First-principles data

| Compound | Space group | Theory | net magnetization [μB per atom] |
|---|---|---|---|
| RuSn2H6 | Fm-3m | r2SCAN+rVV10 | 0.00 |